Computed values

- GaN, F at the N position paired with Mn at the Ga position (F_N–Mn_Ga), charge -1, spin 5/2, about C1 symmetry, nucleus: Ga with 3 N at 1.96 to 2.03 Å and 1 F at 2.13 Å, 3.17 Å from the atom with the most spin: PBEsol on HSE06 geometries nuclear quadrupole coupling constant (NQCC) of gallium-69 23.3 MHz, ∫(ρ↑ − ρ↓) dV over the atom's Voronoi cell 0.038 electrons